amorphous In-Zn oxide (In:Zn = 1:2), Zn atom (bonded to 4 O; 2.36 Å from the defect) at interstitial H (charge -1; as H on metal; nearest metals Zn at 1.6 Å, In at 2.2 Å, Zn at 2.4 Å, Zn at 3.1 Å and In at 3.3 Å) by DFT-r2SCAN (remark: such values missed their lab check; a learned potential made the glass; usually not the lowest form at this charge) → C_Q (e²qQ/h) of ⁶⁷Zn 18.3 MHz, electric field gradient asymmetry parameter 0.75
amorphous ternary oxide containing indium and zinc in a mole ratio of 2 to 1, In atom (bonded to 5 O; to 6 O without the defect; 2.99 Å from the defect) at an O vacancy (charge +2; the missing O was bonded to 2 In and 1 Zn; nearest metals In at 2.1 Å, Zn at 2.4 Å, In at 3.0 Å, Zn at 3.0 Å and In at 3.2 Å) by DFT-r2SCAN (remark: not checked against measurements; a learned potential made the glass; includes a lasting rearrangement of the glass; without the cell's charged background, about 0.2 eV higher per unit of positive charge; with the core hole its sign may differ) → In 1s binding energy shift in the initial-state approximation, relative to the In mean in the pristine film 0.30 eV, ΔE_B(In 1s, initial state) with respect to the same site in the defect-free cell 0.26 eV
α-Al2O3 [No. 167], Al-site Cd (Cd_{Al}), charge 0, spin 1/2, about C1 symmetry, nucleus: Al with 6 O at 1.84 to 1.97 Å, 1.89 Å from the atom with the most spin by DFT-HSE06 → ²⁷Al C_Q -2.79 MHz, asymmetry parameter η 0.55, Voronoi atomic spin population ρ -0.004 electrons, l = 0 projected spin population in the atom's PAW sphere -0.001 electrons, N_p↑ − N_p↓ in the atom's PAW sphere -0.002 electrons, d contribution to the site's PAW-sphere spin magnetisation -0.001 electrons
monoclinic ZrO2 [No. 14], Zr-site Cr (Cr_{Zr}), charge -2, spin 2, about C1 symmetry, nucleus: O with 3 Zr at 2.07 to 2.16 Å, 2.78 Å from the atom with the most spin by DD-PBE0 on HSE06 geometries → isotropic hyperfine interaction with the oxygen-17 nucleus -4.48 MHz, anisotropic part b of the ¹⁷O hyperfine interaction (A∥ = a_iso + 2b) -0.72 MHz, ¹⁷O NQCC -0.69 MHz, Voronoi atomic spin population ρ 0.021 electrons